DFT results

| Crystal | Symmetry | Method | Average polar-mode frequency ⟨ω⟩ [cm-1] |
|---|---|---|---|
| LiO3Ru | R3c | derived from displacements and Berry phases for the dielectric response (r2SCAN) | 237 |
| GdFeO3 | Pnma | derived from displacements and Berry phases for the dielectric response (r2SCAN+U) | 226 |